MoSi2(112) (tetragonal, Si termination) with H on one top-plane Si site, H sits at the side of the vacancy, whose formation is included by BEEF-vdW on rescaled rev-vdW-DF2 geometries (remark: the same calculation in rev-vdW-DF2 missed its lab check on pure metals) → E_sub(H_Si), references ½ H2 gas and solid Si 0.61 eV, ΔE_seg (this site minus the equivalent site at 4.4 Å depth) -2.02 eV
Zn_Si in TiSi(210) (top surface layer, Si/Ti-terminated), axes b < c < a by RPBE on rescaled rev-vdW-DF2 geometries (remark: the same calculation in rev-vdW-DF2 missed its lab check on pure metals) → ΔE_sub (Zn from Zn(s), Si to Si(s)) 1.46 eV, ΔE_seg (this site minus the equivalent site at 5.0 Å depth) 0.27 eV
Si-terminated C49-TiSi2(021) with one Ti atom 1.3 Å below the surface replaced by Ni, axes a < c < b, Ni relaxes off the site by rev-vdW-DF2 (remark: this method missed its lab check on pure metals; the real surface would probably be partly covered by its own adatoms) → substitution energy relative to bulk Ti and ferromagnetic bulk Ni 1.90 eV, ΔE_seg (this site minus the equivalent site at 4.5 Å depth) -0.57 eV
Al-terminated NiAl(100) surface with one Al atom at 5.7 Å depth replaced by Ti by RPBE on rescaled rev-vdW-DF2 geometries (remark: the same calculation in rev-vdW-DF2 missed its lab check on pure metals; the clean slab may be magnetic) → ΔE_sub (Ti from Ti(s), Al to Al(s)) 0.50 eV
Nb-substituted Ru(10-10) (one host atom replaced in the top layer) by rev-vdW-DF2 (remark: this method missed its lab check on pure metals) → ΔE_sub (Nb from Nb(s), Ru to Ru(s)) -1.10 eV, ΔE_seg (this site minus the equivalent site at 4.6 Å depth) -0.50 eV
K substituted at the Ru position in non-crystalline Ru46W28N26, mean over sites by RPBE on r2SCAN geometries (remark: not checked against measurements; a learned potential made the glass; only 2 sites gave a value) → substitution energy relative to bulk K and bulk Ru 3.60 eV